DFT results

Task: estimate the r²SCAN+rVV10 result for the etch step (*O)3SiF + H2O(g) → (*O)2SiF(OH) + *OH (H2O breaking the Si-O back bond; biaxially strained by +4%) on α-cristobalite SiO2 cut along the (101) plane and hydroxylated to 4.9 Q³ Si–OH groups per nm² (simulation box with 1.76 nm² in-plane area) (remark: the reference surface relaxed to a lower form; charges from the smooth valence density).
Answer: QTAIM charge of the reacting Si atom in the transition state 3.26 e and QTAIM charge of the reacting H atom in the transition state 0.67 e